Calculated properties

thermal (plasma-free) ALD of Co on Co(0001), CoCl2 + (CH3)3CNH2 chemistry, doses: 10 Pa for 2 s then 100 Pa for 10 s, with 5 s purges / a mean-field microkinetic model on rev-vdW-DF2 (worse than guessing on published processes) (remark: this model missed its lab check; growth may be false or begin too cold, as the functionals may put it too far downhill; by-products leave only because the model's crowding weakens their binding; unlimited, CVD-like growth from an endless supply of gas) / net growth per cycle (GPC) of Co at 300 °C 0.23 atoms/nm² / net growth per cycle (GPC) of Co at 400 °C 9.1 atoms/nm²
thermal ABC-type ALD of CoSi2 (A = Co2(CO)8, B = SiHCl3, C = H2) on Si-terminated CoSi2(111), doses: 10 Pa for 2 s then 100 Pa for 10 s then 100 Pa for 10 s, with 5 s purges / a mean-field microkinetic model on rev-vdW-DF2 (worse than guessing on published processes) (remark: this model missed its lab check; growth from the precursor alone may be false; the model has no sink for the precursor's carbon, so any that stays limits growth; no growth of CoSi2; that may be false, as this functional puts deposition too far uphill; not yet steady) / net growth per cycle (GPC) of Co at 200 °C 0.013 atoms/nm² / net growth per cycle (GPC) of Si at 200 °C 0.031 atoms/nm²